Computed values

We ran ωB97X-D3(BJ) on gaseous OsF (name: osmium monofluoride) and found that its R_Os–F is 1.823 Å.
We ran ωB97X-D3(BJ) on gaseous OsF4 (name: osmium tetrafluoride) (remark: a ground state's spin is unsure) and found that its Os–F interatomic distance (central atom to ligand) is 1.864 Å, its minimum bond angle θ(F–Os–F) is 90 deg and its maximum F-Os-F angle is 180 deg.